First-principles data

| compound | system | functional | remark | initial-state oxygen 1s core-electron binding energy minus its mean value in the film without defects [eV] |
|---|---|---|---|---|
| amorphous InGaZnO4 of low density (5.53 g/cm³) | O atom (neighbours Ga at 1.81 Å (which has 4 O), Zn at 1.88 Å (4 O), Zn at 1.95 Å (4 O)), defect-free, quenched sample 6 | r2SCAN meta-GGA | not checked against measurements; a learned potential made the glass | -0.50 |